Computed values

1. rhombohedral Fe5NiO8 (R-3m, #166), under biaxial strain of +1% in the (0001) plane: PET-OMat-S (machine-learned potential) (remark: not the ground state) E_strain 1.890 meV atom⁻¹, mean in-plane stress σ_∥ (positive = tensile) 2.812 GPa
2. monoclinic GeSi2 (Cm, #8), uniaxial ε_[100] = +2%, ε_⊥ = 0: Tersoff (force field) E_strain 4.267 meV atom⁻¹, uniaxial stress (+ tensile, − compressive) 3.239 GPa
3. delafossite ScCuO2 (R-3m, #166), +2.4% axial strain in the [0001] direction: DFT (PBE) E_strain 6.523 meV atom⁻¹
4. monoclinic VNbO4 (P2_1, #4), +1% axial strain in the [100] direction: SevenNet-0 (machine-learned potential) E_strain 0.008 meV atom⁻¹, uniaxial stress (+ tensile, − compressive) 0.144 GPa
5. orthorhombic Mn2CoO3 (Immm, #71), under biaxial strain of -1.6% in the (001) plane: rigid-ion Morse (force field) E_strain 4.713 meV atom⁻¹, mean in-plane stress σ_∥ (positive = tensile) -4.598 GPa
6. monoclinic SrZrZn4Sb4 (P2/m, #10), under biaxial strain of +1.5% in the (001) plane: PET-OMat-S (machine-learned potential) E_strain 1.382 meV atom⁻¹, mean in-plane stress σ_∥ (positive = tensile) 0.567 GPa
7. cubic Ba2ZrTiO6 (Fm-3m, #225), under biaxial strain of +3% in the (001) plane: DFT (PBE) E_strain 21.91 meV atom⁻¹, mean in-plane stress σ_∥ (positive = tensile) 8.120 GPa
8. monoclinic Zn2SnGeN4 (Pc, #7), under biaxial strain of -1.5% in the (010) plane: PET-OMat-S (machine-learned potential) E_strain 5.153 meV atom⁻¹, mean in-plane stress σ_∥ (positive = tensile) -4.289 GPa